Calculated properties

Task: estimate the PET-OMAD-S (machine-learned potential) result for RbTlAu2I4 [I222] (remark: without LO-TO splitting).
Answer: top zone-centre optical mode 192 cm-1

Task: estimate the PBEsol result for Cs₂AgAuSe₂ [P6̄m2] (remark: without LO-TO splitting).
Answer: top zone-centre optical mode 157 cm-1

Q: What does HSE06+D3(BJ) give for OsO₂F₄ [P6₁] (+1.5% biaxial strain in the (0001) plane) (remark: without LO-TO splitting)?
A: The top zone-centre optical mode is 1072 cm-1.

Q: What does PBEsol give for YI₃ [P6₃/m] (remark: without LO-TO splitting)?
A: The top zone-centre optical mode is 176 cm-1.

Q: What does PET-OMAD-S (machine-learned potential) give for YBiC₃N₆ [Cm] (remark: without LO-TO splitting)?
A: The top zone-centre optical mode is 2039 cm-1.

Task: estimate the HSE06 result for ZrScGa₄ [P6/mmm] (remark: without LO-TO splitting).
Answer: top zone-centre optical mode 268 cm-1

Task: estimate the MACE-MPA-0 (machine-learned potential) result for VIr₅ [Cmmm] (remark: without LO-TO splitting).
Answer: top zone-centre optical mode 208 cm-1

Task: estimate the PBEsol result for KHSe [Cc] (remark: without LO-TO splitting).
Answer: top zone-centre optical mode 2297 cm-1

Task: estimate the PBEsol result for ScCr2Ge2 [I4/mmm] (remark: without LO-TO splitting).
Answer: top zone-centre optical mode 310 cm-1

Task: estimate the SevenNet-l3i5+D3(BJ) (machine-learned potential) result for Cd4Ga6O12S [I-43m] (remark: without LO-TO splitting).
Answer: top zone-centre optical mode 715 cm-1

Task: estimate the MACE-MPA-0 (machine-learned potential) result for Ti2Hf2O7 [C2/m] (remark: without LO-TO splitting).
Answer: top zone-centre optical mode 826 cm-1

Q: What does LDA give for Co₂PtMn [Pmmm] (remark: not the ground state; doubtful; without LO-TO splitting)?
A: The top zone-centre optical mode is 295 cm-1.